{"compound": "CuInSn", "space_group": "F-43m", "method": "PBEsol", "energy of formation [eV/atom]": -0.03}